DFT results

At the PBE+U level, orthorhombic HfTlEuF7 (Cmcm, orthorhombic) shows a formation energy of -3.79 eV atom⁻¹.

According to optB88-vdW, hexagonal ZnPbS2 (P-6m2, hexagonal) has a formation energy of -0.60 eV atom⁻¹.

At the PBEsol level, monoclinic SnHfS4 (Pc, monoclinic) shows a formation energy of -0.89 eV atom⁻¹.

At the SevenNet-0 (machine-learned potential) level, monoclinic BAlAsSb (Pm, monoclinic) shows a formation energy of 0.09 eV atom⁻¹.